First-principles data

Formula; Space group; Theory; Compression modulus [GPa]
Ru-Au compound RuAu5; Cmmm; PBEsol; 178
TaNbSi (tantalum niobium silicide); Fmmm; SevenNet-l3i5 (machine-learned potential); 202